Task: estimate the r²SCAN result for Au3 Ca1 Zn2 (space group Cmcm, #63).
Answer: states at the Fermi level 0.31 per eV per atom

Task: estimate the r²SCAN result for Cu8 In1 Sc3 (space group P3m1, #156).
Answer: states at the Fermi level 0.52 per eV per atom

Q: What does r²SCAN give for Cr1 Cu1 S4 Ti1 (space group P2/m, #10)?
A: The states at the Fermi level is 0.019 per eV per atom.

Task: estimate the r²SCAN result for Ni9 Sb1 Ti2 (space group P4/mmm, #123).
Answer: states at the Fermi level 0.38 per eV per atom

Task: estimate the r²SCAN result for Ac2 B4 Ir5 (space group Fmmm, #69).
Answer: states at the Fermi level 0.22 per eV per atom

Task: estimate the r²SCAN result for Ag3 Au1 Sc4 (space group P4/mmm, #123).
Answer: states at the Fermi level 0.66 per eV per atom

Q: What does r²SCAN give for Fe5 Pt6 Zn1 (space group C2/m, #12)?
A: The states at the Fermi level is 0.41 per eV per atom.

Task: estimate the r2SCAN+rVV10 result for DyScSb (space group P4/nmm).
Answer: states at the Fermi level 0.63 per eV per atom

Task: estimate the r2SCAN+rVV10 result for Sr2C2I (space group P-1).
Answer: states at the Fermi level 0.24 per eV per atom

Q: What does r²SCAN give for YPt2Sn (space group Cmcm)?
A: The states at the Fermi level is 0.31 per eV per atom.

Q: What does r²SCAN give for hexagonal Ce2Ni7?
A: The states at the Fermi level is 1.12 per eV per atom.

Task: estimate the r2SCAN+rVV10 result for Ba6 Cl3 S2 Sb1 (space group C2/m, #12).
Answer: states at the Fermi level 0.35 per eV per atom